Computed values

Crystal; Symmetry; System; Functional; Remark; Result
process H2O + Te(GeH3)(GeH2OH) → TeH(GeH3) + GeH2(OH)2 in the aqueous phase; -; undissociated molecules at 1 mol/L in pure water, no explicit solvent; ωB97M-V/C-PCM//B3LYP-D4; checked against only a few measurements; Gibbs energy of reaction at 25 °C 15.9 kJ/mol
amorphous mixed oxide of indium, gallium and zinc in the atomic proportions 1:1:4; -; "O atom (bonded to 1 In, 1 Ga and 2 Zn; 3.34 Å from the defect) at an O vacancy holding two H (charge 0; as two H on metals; the missing O was bonded to 1 In and 3 Zn; nearest metals Zn at 1.9 Å, Zn at 2.1 Å, Zn at 2.3 Å, In at 2.6 Å and Zn at 3.1 Å)"; HSE06 on r²SCAN geometries; "such values missed their lab check; a learned potential made the glass"; quadrupole coupling C_Q of ¹⁷O -2.06 MHz
fcc gold bicrystal with a Σ3 [1-10] asymmetric tilt boundary joining (441) and (225) planes; -; -; RPBE; not checked against measurements; work of separation 1.13 J/m²
hydroxylated α-cristobalite SiO2(101) (single silanols, 4.9 OH/nm²); -; band of the S-H stretch of SH bonded to Hf (one mode per cell) at the reacting site after the step O-HfCl3* + H2S → O-HfCl2(SH)* + HCl (earlier: HfCl4 binds at O-H and loses Cl as HCl), 1.6 nm² cell; rev-vdW-DF2; "not checked against measurements; the product may have lower forms"; infrared intensity (per cell, field normal to the surface) 0.1 km/mol
W (110), bare; -; "reaction Mo(cht)(CO)3 → Mo(cht)(CO)2* + CO* (Mo(cht)(CO)3 = tricarbonyl(cycloheptatriene)molybdenum) at a full inhibitor layer of acetylacetone (enol) (bound by Hacac → C5H7O2* + ½ H2; 2.7 per nm²), 1.48 nm² cell, gas at 10 Pa"; transition-state theory on optB88-vdW//r²SCAN+rVV10; "not checked against measurements; from a constrained structure, not a true saddle; other bonds change too; the top may be a constrained point on the way into the layer; with estimated vibrations"; "log10 of the net rate per site in s⁻¹, ignoring competing reactions (150 °C) -20.3; log10 of the net rate per site in s⁻¹, ignoring competing reactions (250 °C) -17.3; log10 of the net rate per site in s⁻¹, ignoring competing reactions (350 °C) -15.2"
a-HfO2 slab with 6.7 surface OH per nm²; -; "reaction O-H* + Hf(NMe2)4 → O-Hf(NMe2)3* + HNMe2 (Hf(NMe2)4 = tetrakis(dimethylamido)hafnium) at a full inhibitor layer of pivalic acid (bound by tBuCOOH + OH* → C5H9O2* + H2O; 3.3 per nm²), less one molecule per cell,, 1.19 nm² cell"; r²SCAN+rVV10; one patch of a glass that a learned potential made; "reacting H-N distance at the transition state 1.05 Å; reacting Hf-O distance at the transition state 3.07 Å; reacting O-H distance at the transition state 1.66 Å; reacting Hf-N distance at the transition state 2.26 Å"
gaseous SeO2F⁺; -; rearranged, cation of: fluorodioxoselenium; ωB97M-V//ωB97X-D3(BJ); -; ground-state spin multiplicity 1
bare (-111) surface of monoclinic ZrO2; -; etch step PF3(g) → F (on 1 Zr) + PF2 (on 1 O and 2 Zr) (PF3 breaking its P-F bond), 1.33 nm² cell; r²SCAN+rVV10; the saddle covers only a later part of the step; F-P distance at the transition state (a bond that the reaction breaks) 2.20 Å
bare (0001)-oriented ruthenium surface; -; "C atom (in C9H10O3Ru; bonded to 2 H and C, and to 3 Ru of the surface) of reacted tricarbonyl(2,3-dimethylbutadiene)ruthenium (split into C8H10O2Ru (on Ru) and CO (on Ru)), coverage 0.99 per nm²"; RPBE ΔSCF on r²SCAN+rVV10 geometries; "its lab check passed, but had no case like this; other products may be lower"; core-level C 1s binding energy (from the Fermi level, calibrated to one measured line) 284.69 eV
gas-phase dissociative electron attachment e⁻ + ZnEtCl → ZnCl + C2H5⁻; -; -; PBE0-D3(BJ)//ωB97X-D3(BJ); not checked against measurements; thermochemical threshold energy at 0 K 3.21 eV
PdAl; P213; Al vacancy; PBEsol + dilute-defect thermodynamics with r²SCAN vibrations; the same calculation in r2SCAN missed its lab check on diffusion in compounds; "log10 of the equilibrium concentration per lattice site at 400 °C (stoichiometric crystal) -14.0; log10 of the equilibrium concentration per lattice site at 400 °C (0.2 at.% excess Al) -18.2; log10 of the equilibrium concentration per lattice site at 400 °C (0.2 at.% excess Pd) -9.9"
Pb2Bi2Te5; P-3m1; r2SCAN structure; HSE06 + Boltzmann transport with a constant mean free path; "not checked against measurements; without dispersion, so weakly bound layers or chains may lie too far apart; its Fermi surface is small, so slight doping could change this greatly; it has a gap, or nearly one, in some functional, so may be no metal; this method found a gap on its coarse mesh, which may be false"; "transverse orbital magnetoresistance Δρ/ρ (averaged over three axes, with field times mean free path at 100 T nm) 23 %; transverse orbital magnetoresistance Δρ/ρ (averaged over three axes, with field times mean free path at 1000 T nm) 560 %; longitudinal orbital magnetoresistance Δρ/ρ (averaged over three axes, with field times mean free path at 100 T nm) 14 %; longitudinal orbital magnetoresistance Δρ/ρ (averaged over three axes, with field times mean free path at 1000 T nm) 100 %"
the product complex of the gas-phase abstraction MoH2Cp2 + H → MoHCp2 + H2; -; doublet; ωB97M-V//ωB97X-D3(BJ); not checked against measurements; enthalpy at 298 K relative to the separated reactants -155.6 kJ/mol
Pt (111), bare; -; "HfCl4 adsorbed on a full inhibitor layer of bis(dimethylamino)dimethylsilane (bound by SiMe2(NMe2)2 → SiC6H17N2* + ½ H2; 1.2 per nm²), 1.67 nm² cell"; rev-vdW-DF2//r²SCAN+rVV10; not checked against measurements; molecular adsorption energy (negative if bound) -2.33 eV
perovskite SrHfO3 supercell of 8 formula units with 2 Hf replaced by Nb and 1 Sr removed; -; lowest arrangement found, stress-free, space group P1; r²SCAN+rVV10; not checked against measurements; "mean bond length of Sr 2.710 Å; shortest bond of Sr 2.510 Å; effective coordination number of Sr 9.1; largest displacement of Sr from its ideal site 0.14 Å; mean bond length of Hf 2.071 Å; shortest bond of Hf 2.025 Å"
OsSi; Pm-3m, No. 221; Os–Si vacancy pair; r2SCAN meta-GGA; "this method missed its lab check on diffusion in compounds; a lower path may exist; uses lower magnetic states in which it wasn't relaxed"; "migration barrier 2.70 eV; activation energy of diffusion, formation plus migration (stoichiometric crystal at 300 °C) 4.71 eV"
silicon (100) surface, 2×1 dimer reconstruction, with one hydrogen atom on each dimer atom; -; "reaction Mo(PhEt)2 → Mo(PhEt)* + PhEt (with further changes of bonds; Mo(PhEt)2 = bis(ethylbenzene)molybdenum), 1.18 nm² cell"; ωB97M-V//r²SCAN+rVV10; "not checked against measurements; a structure isn't fully relaxed; other bonds change too"; reaction energy (from the separated reactants to the separated products) -0.19 eV
non-polar orthorhombic (Pbcn) HfO2 with La on 3.12% of the cation sites and Ta on 3.12% of the cation sites; -; stress-free, one quasi-random Hf30LaTaO64 cell; r2SCAN meta-GGA; not checked against measurements; energy relative to the polar Pca21 phase 10.5 meV per formula unit
protolytic elimination of HCl from ZnCl2 + N2H4 to form Zn(NH2NH)Cl in the gas phase; -; -; CCSD(T)//ωB97X-D3(BJ); -; reaction enthalpy at 298 K 106.5 kJ/mol
hydrogenated amorphous silicon carbonitride (SiCN:H) with 39% H (modelled as Si36N22C28H54); -; reaction Si-C + H2O → Si-OH + H-C of one molecule with one Si-C bond, at one 1.89 Å bond picked as typical, with the attacked Si bonded to 3 N and 1 C, and the leaving C to 2 H and 2 Si at angles of 107°, 110° and 115° to the bond; transition-state theory on r²SCAN+rVV10; "not checked against measurements; the glass is a bond-switching model; may be several orders of magnitude too high; no tunnelling or back reaction"; "log10 of the rate constant in s⁻¹ (once the molecule is beside the bond, 25 °C) -33.9; log10 of the rate per bond in s⁻¹ (in equilibrium with the gas at 1 bar, 25 °C) -34.1"
amorphous TiO2 network; -; reaction Ti-O + NH3 → Ti-NH2 + H-O of one molecule with one Ti-O bond, at one 2.02 Å bond picked as typical, with the attacked Ti bonded to 6 O, and the leaving O to 3 Ti at angles of 109° and 129° to the bond; r²SCAN+rVV10; "this method missed its lab check on reaction energies; a learned potential made the glass; other bonds change too; the search is unsure in glasses with a metal; the attacked bond doesn't fully break"; reaction energy (from the free gas and the empty glass, negative if favourable) 1.41 eV
amorphous In-Ga-Zn oxide (In:Ga:Zn = 5:1:3); -; "In atom (bonded to 6 O; 3.74 Å from the defect) at an O vacancy (charge +2; the missing O was bonded to 4 In; nearest metals In at 2.1 Å, In at 2.4 Å, In at 2.5 Å, In at 2.6 Å and Zn at 3.7 Å)"; r2SCAN meta-GGA; "not checked against measurements; a learned potential made the glass; without the cell's charged background, about 0.2 eV higher per unit of positive charge; with the core hole its sign may differ"; "initial-state In 1s binding-energy shift (relative to its element's mean in the defect-free film) -0.01 eV; initial-state In 1s binding-energy shift (relative to the same atom without the defect) -0.06 eV"
antipolar Pbca phase of ZrO2 with Ca substituted on 3.12% of the cation sites and 1.56% of the O sites vacant for charge compensation; -; clamped to the polar phase's (001) plane at +3% biaxial strain, in its own lowest orientation, one quasi-random Zr31CaO63 cell; DFT (PBEsol); not checked against measurements; "shortest edge of the pseudocubic cell 4.908 Å; middle edge of the pseudocubic cell 5.206 Å; longest edge of the pseudocubic cell 5.417 Å"
AlRu; Pm-3m, No. 221; anti-phase boundary on the (110) plane, with a shift of 1/2[1-11], after sliding sideways from the ideal structure, under 2% tensile biaxial strain in the plane; PBEsol on r²SCAN geometries; the same calculation in r2SCAN missed its lab check; fault energy 626 mJ/m²